DFT results

Q: What does r2SCAN give for WMo [#65]?
A: The crystallographic density D_x is 14.72 g/cm³, the energy above the convex hull of competing phases is 7 meV atom⁻¹, the atomization energy per atom is 6.80 eV/atom and the electronic DOS g(E_F) is 0.46 per eV per atom.

Task: estimate the PBEsol result for the Ca2NiSi3(112) surface [#70] (spin polarisation off).
Answer: surface formation energy 1.13 J m-2

Q: What does r2SCAN give for Ta2Te2O11 [P-1]?
A: The compression modulus is 95 GPa.

Task: estimate the r2SCAN result for the GaAlN2(110) surface [#33].
Answer: surface formation energy 2.17 J m-2

Q: What does r2SCAN give for the Hf3Pd2CuInSn2(11-20) surface [#156]?
A: The surface formation energy is 1.89 J m-2.

Q: What does PBEsol give for ScZrN2 [Cmmm]?
A: The crystallographic density D_x is 5.95 g/cm³, the energy above the convex hull of competing phases is 9 meV atom⁻¹ and the electronic DOS g(E_F) is 0.21 per eV per atom.

Q: What does r2SCAN+rVV10 give for Cs2Cd2Te2S [#12]?
A: The compression modulus is 21 GPa.

Q: What does HSE06 give for Ba3InAs3 [#62]?
A: The calculated smallest direct gap is 1.05 eV.

Q: What does HSE06 give for Ba3Sr9Bi4I6Br6 [#5]?
A: The formation energy from the elements is -1.79 eV/atom.

Q: What does optB88-vdW give for CaAu(BF4)F6 [#143]?
A: The crystallographic density D_x is 3.60 g/cm³ and the energy above the convex hull of competing phases is 36 meV atom⁻¹.

Q: What does G0W0 with spin-orbit coupling give for ThHf2S6 [P-31m]?
A: The calculated band gap is 2.97 eV.

Q: What does r2SCAN give for Sc6Rh8Pb3 [#123]?
A: The formation energy from the elements is -0.80 eV/atom.

Task: estimate the r2SCAN+rVV10 result for Mg14Sb9 [R-3m].
Answer: maximum local magnetic moment 0.20 μB, saturation magnetic polarisation J_s 0.00 T and ferromagnetic stabilization energy relative to the lowest competing magnetic order -35 meV per magnetic atom

Q: What does r2SCAN give for Mg6Sc2O9 [#162]?
A: The crystallographic density D_x is 3.63 g/cm³, the energy above the convex hull of competing phases is 56 meV atom⁻¹ and the atomization energy per atom is 5.76 eV/atom.

Task: estimate the r2SCAN result for Co6AlSi [#123].
Answer: volume per atom 11.0 Å^3/atom

Q: What does RPBE give for the (100) surface of HgSnAs2 [I-42d] (remark: relaxed again to a volume 9% larger than its try's)?
A: The H adsorption energy (RPBE) is 0.18 eV.